Simulation summary

1. single tungsten atom on the (100) face of rhodium: r2SCAN+rVV10 (remark: the program warned about an electronic state) dTS(ad–Rh), shortest, lowest-barrier hop 2.19 Å, zTS − z_top(clean) for the lowest-barrier hop 1.65 Å, QTAIM (Bader) charge at the saddle point of the lowest-barrier hop 0.67 e, magnitude of the adatom's Hirshfeld spin moment at the transition state of the lowest-barrier hop 0.00 μB